Calculated properties

Crystal; Space group; Functional; Result
La2MgIr2; P4/mbm; DFT-r2SCAN; "average QTAIM atomic volume of La 21.3 Å3; average QTAIM atomic volume of Mg 11.9 Å3; average QTAIM atomic volume of Ir 31.8 Å3"
TlPu(AsO4)2; C2/m; r2SCAN+U; "average QTAIM atomic volume of Tl 31.4 Å3; average QTAIM atomic volume of Pu 14.9 Å3; average QTAIM atomic volume of As 8.4 Å3; average QTAIM atomic volume of O 17.3 Å3"